DFT results

[HSE12] rhombohedral Ni2Se3 in R-3c, neutral vacant Ni site (Va(Ni)), 30-atom cell: DOS within ~0.4 eV of E_F = 0.387 states/eV per atom
[AM05] hexagonal CaNi4Ga6 in P-6m2 (remark: doubtful: it includes the strain energy of another functional's geometry): formation energy per atom = -0.4 eV atom⁻¹
[r2SCAN] orthorhombic Au2GaSn2 in Cmc2_1, Al substituting for Ga (Al(Ga)), 1 in 6: substitutional energy = -0.2 eV
[PBEsol+DMFT] Sr2NiH5 in I4mm, neutral Sr interstitial, 32-atom cell: largest local d moment surviving at long times in the paramagnet = 0.275 μB, largest instantaneous d-shell magnetic moment = 0.951 μB
[HISS] tetragonal Cd3Hg2S4Se in I-4m2: conduction-band effective mass = 0.13 m_0
[r2SCAN+rVV10] trigonal LaIrCoO6(11-20) slab in P312, 10.1 Å film (remark: doubtful: the run may have ended in a false, metastable or unconverged electronic or spin state): magnetic moment = 0.3 Bohr magnetons per atom
[HSE06] rhombohedral Ga6AlAs6Sb in R3m: calculated maximum gap around the Fermi energy = 0.520 eV, calculated occupied-unoccupied gap = 0.520 eV
[N12] Ag2MnSnS4 in I-42m, Co substituting for Ag, 1 in 8: calculated occupied-unoccupied gap = 0.000 eV